Calculated properties

Crystal; Symmetry; Case; Functional; Remark; Result
Hf5TaVC3; P3m1; at 1.5 GPa; PBEsol+DMFT; -; "maximum dynamically screened moment of a d shell in the paramagnetic state 1.550 Bohr magnetons; largest equal-time local magnetic moment of any d shell 2.392 Bohr magnetons; quasiparticle mass enhancement factor m*/mb 1.819"
CaPd2Sn2; I4/mmm; -; PBEsol+DMFT; -; "maximum dynamically screened moment of a d shell in the paramagnetic state 0.012 Bohr magnetons; largest equal-time local magnetic moment of any d shell 0.649 Bohr magnetons; quasiparticle mass enhancement factor m*/mb 1.007"
rosiaite-type NiSb2O6; P-31m; -; PBEsol+DMFT; -; "maximum dynamically screened moment of a d shell in the paramagnetic state 1.889 Bohr magnetons; largest equal-time local magnetic moment of any d shell 1.921 Bohr magnetons"
MnPd3Zn4; P4/mmm; -; PBEsol+DMFT; -; "maximum dynamically screened moment of a d shell in the paramagnetic state 2.915 Bohr magnetons; largest equal-time local magnetic moment of any d shell 3.160 Bohr magnetons"
HfTa2TiO8; P2/m; -; PBEsol+DMFT; doubtful: differences from other cells or methods may come from unequal k-meshes, smearings or other settings; "maximum dynamically screened moment of a d shell in the paramagnetic state 0.867 Bohr magnetons; largest equal-time local magnetic moment of any d shell 1.334 Bohr magnetons; quasiparticle mass enhancement factor m*/mb 2.247"
ScHfIrCo; F-43m; -2% isotropic strain within the (110) plane; PBEsol+DMFT; -; "maximum dynamically screened moment of a d shell in the paramagnetic state 0.563 Bohr magnetons; largest equal-time local magnetic moment of any d shell 1.483 Bohr magnetons; quasiparticle mass enhancement factor m*/mb 1.741"
W2CoPt2Ni; P4mm; -; PBEsol+DMFT; -; "maximum dynamically screened moment of a d shell in the paramagnetic state 1.622 Bohr magnetons; largest equal-time local magnetic moment of any d shell 1.855 Bohr magnetons"
Mg2HfZrRh2Ga2; P-4m2; P-4m2 ordered phase, 67% dissimilar pairs; PBEsol+DMFT; -; "maximum dynamically screened moment of a d shell in the paramagnetic state 0.064 Bohr magnetons; largest equal-time local magnetic moment of any d shell 1.174 Bohr magnetons; quasiparticle mass enhancement factor m*/mb 1.053"
Nb2Pt2Se5Te3; P3m1; -; PBEsol+DMFT; -; "maximum dynamically screened moment of a d shell in the paramagnetic state 0.366 Bohr magnetons; largest equal-time local magnetic moment of any d shell 1.788 Bohr magnetons; quasiparticle mass enhancement factor m*/mb 1.209"
VS; Fm-3m; -; PBEsol+DMFT; not the ground state; "maximum dynamically screened moment of a d shell in the paramagnetic state 2.950 Bohr magnetons; largest equal-time local magnetic moment of any d shell 3.078 Bohr magnetons"
KCaNb2O6; Cmmm; +1.5% shear strain between [010] and [001]; PBEsol+DMFT; -; "maximum dynamically screened moment of a d shell in the paramagnetic state 0.101 Bohr magnetons; largest equal-time local magnetic moment of any d shell 1.420 Bohr magnetons; quasiparticle mass enhancement factor m*/mb 1.133"
RbCo2Se2; I4/mmm; keeping the CsCo2Se2 lattice; PBEsol+DMFT; -; "maximum dynamically screened moment of a d shell in the paramagnetic state 0.737 Bohr magnetons; largest equal-time local magnetic moment of any d shell 1.613 Bohr magnetons; quasiparticle mass enhancement factor m*/mb 1.985"
MnAu7; I4/mmm; -; PBEsol+DMFT; -; "maximum dynamically screened moment of a d shell in the paramagnetic state 3.903 Bohr magnetons; largest equal-time local magnetic moment of any d shell 3.971 Bohr magnetons"
MoSn3Se8; P-3m1; -; PBEsol+DMFT; -; "maximum dynamically screened moment of a d shell in the paramagnetic state 1.032 Bohr magnetons; largest equal-time local magnetic moment of any d shell 2.128 Bohr magnetons; quasiparticle mass enhancement factor m*/mb 1.914"
VTa8; I4/mmm; -; PBEsol+DMFT; -; "maximum dynamically screened moment of a d shell in the paramagnetic state 0.524 Bohr magnetons; largest equal-time local magnetic moment of any d shell 1.930 Bohr magnetons; quasiparticle mass enhancement factor m*/mb 1.095"
WCo5; Cmmm; +1.2% isotropic strain within the (001) plane; PBEsol+DMFT; -; "maximum dynamically screened moment of a d shell in the paramagnetic state 0.434 Bohr magnetons; largest equal-time local magnetic moment of any d shell 1.513 Bohr magnetons; quasiparticle mass enhancement factor m*/mb 1.675"